[HSE06] diamond cubic Si, complex formed by a substitutional zinc dopant and a substitutional arsenic dopant, charge 0, spin 1/2, about Cs symmetry, nucleus: Si with 4 Si at 2.36 to 2.37 Å, 2.36 Å from the atom with the most spin, mean of 2 alike (remark: the isotropic part lacks core polarization): weakest principal silicon-29 hyperfine coupling = -3.05 MHz, intermediate-magnitude principal value of the ²⁹Si hyperfine tensor = -4.12 MHz, ²⁹Si A-tensor eigenvalue of greatest magnitude = -19.6 MHz